Calculated properties

hybrid DFT (HSE06) gives Cd2Al2SiGeN6 (P1) a volume of 11.7 Å³ per atom.
hybrid DFT (HSE06) predicts that ZrIrCuIn (F-43m, cubic) has a volume of 16.9 Å³ per atom.